Computed values

At the PET-OMAD-S (machine-learned potential) level, a neutral V_Hf center in Hf-Zr compound HfZr in P-6m2, #187 (36-atom supercell, Zr-rich conditions) shows an E_f of 2.19 eV. According to r2SCAN+rVV10, a neutral S_Te center in SnMgSTe in R3m, #160 (28-atom cell, μi = μi(pure element)) has an E_f of -0.69 eV. At the TPSS level, a neutral V_Ge center in Co4GeSi3 in R3, #146 (32-atom cell, μi = μi(pure element)) (remark: doubtful: it includes the strain energy of another functional's geometry) shows an E_f of 2.19 eV. According to PBE+D3(BJ), a neutral V_Mo center (next to 2 S and 4 Se) in WMoS2Se2 in Pm, #6 (24-atom cell, μi = μi(pure element)) has an E_f of 5.49 eV. At the LDA level, a neutral H_i center in InGaSe2 (indium gallium selenide) in P-6m2, #187 (32-atom cell, μi = μi(pure element)) (remark: doubtful: it includes the strain energy of another functional's geometry) shows an E_f of 0.89 eV. According to SevenNet-0 (machine-learned potential), a neutral Pd_Au center in L12 PdAu3 in Pm-3m, #221 (32-atom supercell, Au-rich conditions) has an E_f of 0.26 eV. At the PBEsol level, a neutral V_N center (next to 5 Hf and 1 Zr) in Hf3ZrN4 (hafnium zirconium nitride) in P4/mmm, #123 (32-atom cell, μi = μi(pure element)) (remark: doubtful: it includes the strain energy of another functional's geometry) shows an E_f of 3.59 eV. At the r²SCAN level, a neutral V_Pd center in Lu-Pd-Pb compound Lu2Pd2Pb in P4/mbm, #127 (30-atom cell, μi = μi(pure element)) (remark: doubtful) shows an E_f of 1.68 eV. According to PBE, a neutral V_N center (site 3 of 4) in YSc2N3 (yttrium scandium nitride) in C2/m, #12 (24-atom cell, μi = μi(pure element)) has an E_f of 3.31 eV. At the r²SCAN level, a neutral As vacancy (site 1 of 2) in Ga2PAs in Cm (32-atom cell, from the pure elements) shows an E_f of 3.87 eV. At the LDA level, a neutral Cr-on-Cu antisite in CuCrS2 in R3m (28-atom cell, from the pure elements) (remark: doubtful: it includes the strain energy of another functional's geometry) shows an E_f of 0.70 eV. According to LDA, a neutral H_i center in graphite (C) in P6_3/mmc, #194 (36-atom cell, μi = μi(pure element)) (remark: doubtful: it includes the strain energy of another functional's geometry) has an E_f of 1.24 eV.